{"compound": "freestanding (-111)-oriented monoclinic ZrO2 (P21/c) thin film with a thickness of 5 cation layers", "system": "NH3 uptake: 3 per 44 Å² per face", "method": "r2SCAN+rVV10", "remark": "not checked against measurements; sensitive to the arrangement of H", "abs. face-to-face vacuum-level offset [eV]": 0.00, "ionization potential change ΔI compared with the bare slab (bulk valence band top to vacuum level, both faces averaged) [eV]": -2.54}
{"compound": "free-standing (100) slab of antipolar orthorhombic (Pbca) Hf0.5Zr0.5O2 with 6 cation layers", "system": "indexing cell: 10.0 × 5.2 × 5.1 Å, cation order: alternating Hf/Zr planes, H2O coverage: 1 per 27 Å² cell on each face", "method": "HSE06 on r2SCAN+rVV10 geometries", "remark": "not checked against measurements; sensitive to the arrangement of H", "abs. face-to-face vacuum-level offset [eV]": 0.00, "ionization potential change ΔI compared with the bare slab (bulk valence band top to vacuum level, both faces averaged) [eV]": -0.83}
{"compound": "freestanding (111)-oriented monoclinic HfO2 (P21/c) thin film with a thickness of 5 cation layers", "system": "H2O uptake: 6 per 49 Å² per face", "method": "r2SCAN+rVV10", "remark": "not checked against measurements; some molecules are loosely bound and turn easily; sensitive to the arrangement of H", "abs. face-to-face vacuum-level offset [eV]": 0.01, "ionization potential change ΔI compared with the bare slab (bulk valence band top to vacuum level, both faces averaged) [eV]": -1.35}